Ge3As2P (space group C2/m) | rev-vdW-DF2 | mean atomic volume: 22.8 Å3/atom
Sc4Si2N (space group Pbam) | r2SCAN | mean atomic volume: 18.1 Å3/atom